At the r²SCAN level, La4Pd [I4/m, no. 87] shows an interband part of Im ε(ω) at a photon energy of 0.5 eV of 76, an interband part of Im ε(ω) at a photon energy of 0.75 eV of 53, an interband part of Im ε(ω) at a photon energy of 1 eV of 41, an interband part of Im ε(ω) at a photon energy of 1.25 eV of 36, an interband part of Im ε(ω) at a photon energy of 1.5 eV of 33 and an interband part of Im ε(ω) at a photon energy of 2 eV of 21.

At the r²SCAN level, ZnGa11 [P6/mmm] shows an interband part of Im ε(ω) at a photon energy of 3 eV of 3.7 and an interband part of Im ε(ω) at a photon energy of 5 eV of 0.80.

According to r²SCAN, InLa2Sn2 [P4/mbm, no. 127] has an interband part of Im ε(ω) at a photon energy of 3 eV of 14 and an interband part of Im ε(ω) at a photon energy of 5 eV of 7.6.

At the r²SCAN level, Au5La3Zn6 [Immm, no. 71] shows an interband part of Im ε(ω) at a photon energy of 3 eV of 8.5 and an interband part of Im ε(ω) at a photon energy of 5 eV of 7.9.

According to r²SCAN, Pd5CuP [P4/mmm] has an interband part of Im ε(ω) at a photon energy of 0.5 eV of 47, an interband part of Im ε(ω) at a photon energy of 0.75 eV of 40, an interband part of Im ε(ω) at a photon energy of 1 eV of 35, an interband part of Im ε(ω) at a photon energy of 1.25 eV of 35, an interband part of Im ε(ω) at a photon energy of 1.5 eV of 25 and an interband part of Im ε(ω) at a photon energy of 2 eV of 15.

At the r²SCAN level, MgNiP [Pnma, no. 62] shows an interband part of Im ε(ω) at a photon energy of 3 eV of 12 and an interband part of Im ε(ω) at a photon energy of 5 eV of 9.0.

According to r²SCAN, IrLa2Ni [P21/m, no. 11] has an interband part of Im ε(ω) at a photon energy of 0.5 eV of 29, an interband part of Im ε(ω) at a photon energy of 0.75 eV of 26, an interband part of Im ε(ω) at a photon energy of 1 eV of 26, an interband part of Im ε(ω) at a photon energy of 1.25 eV of 31, an interband part of Im ε(ω) at a photon energy of 1.5 eV of 30 and an interband part of Im ε(ω) at a photon energy of 2 eV of 25.

At the r²SCAN level, Au2P3 [C2/m] shows an interband part of Im ε(ω) at a photon energy of 3 eV of 15 and an interband part of Im ε(ω) at a photon energy of 5 eV of 13.

According to r²SCAN, Heusler InMnPd2 has an interband part of Im ε(ω) at a photon energy of 3 eV of 8.2 and an interband part of Im ε(ω) at a photon energy of 5 eV of 6.7.

At the r²SCAN level, IrNi2Sn4 [C2/m, no. 12] shows an interband part of Im ε(ω) at a photon energy of 3 eV of 16 and an interband part of Im ε(ω) at a photon energy of 5 eV of 10.

At the r²SCAN level, Mg8Pd4Sr [I4/mmm, no. 139] shows an interband part of Im ε(ω) at a photon energy of 3 eV of 5.6 and an interband part of Im ε(ω) at a photon energy of 5 eV of 3.5.

At the r²SCAN level, C2NbV3 [Imma, no. 74] shows an interband part of Im ε(ω) at a photon energy of 3 eV of 16 and an interband part of Im ε(ω) at a photon energy of 5 eV of 10.

According to r²SCAN, F6InSn [Fm-3m, no. 225] has an interband part of Im ε(ω) at a photon energy of 0.5 eV of 0.00, an interband part of Im ε(ω) at a photon energy of 0.75 eV of 0.00, an interband part of Im ε(ω) at a photon energy of 1 eV of 0.00, an interband part of Im ε(ω) at a photon energy of 1.25 eV of 0.00, an interband part of Im ε(ω) at a photon energy of 1.5 eV of 0.65 and an interband part of Im ε(ω) at a photon energy of 2 eV of 1.5.

At the r²SCAN level, Hf2ZrSnN [Cmcm] shows an interband part of Im ε(ω) at a photon energy of 0.5 eV of 51, an interband part of Im ε(ω) at a photon energy of 0.75 eV of 35, an interband part of Im ε(ω) at a photon energy of 1 eV of 30, an interband part of Im ε(ω) at a photon energy of 1.25 eV of 26, an interband part of Im ε(ω) at a photon energy of 1.5 eV of 21 and an interband part of Im ε(ω) at a photon energy of 2 eV of 16.

At the r²SCAN level, AlFe6Sn [P4/mmm, no. 123] shows an interband part of Im ε(ω) at a photon energy of 3 eV of 15 and an interband part of Im ε(ω) at a photon energy of 5 eV of 6.6.

According to r²SCAN, LaYNiCu [F-43m] has an interband part of Im ε(ω) at a photon energy of 3 eV of 13 and an interband part of Im ε(ω) at a photon energy of 5 eV of 8.8.